Calculated properties

formula, symmetry, case, method, energy of substitution [eV]
Y2BiO2, "I4/mmm, no. 139", "S substitutional on O (S_O), 1 in 10", SevenNet-l3i5 (machine-learned potential), 4.2